DFT results

Calculations on a neutral Ir vacancy in Nb8Ir in Fmmm (36-atom cell, Nb-rich) with r2SCAN meta-GGA yield an E_form of 3.22 eV.

Calculations on the neutral yttrium vacancy (VY) (next to 1 Au and 1 O) in GaAuY4O in P21/m, no. 11 (28 atoms per supercell, pure elements as reference) with DFT (PBEsol) yield an E_form of 3.06 eV.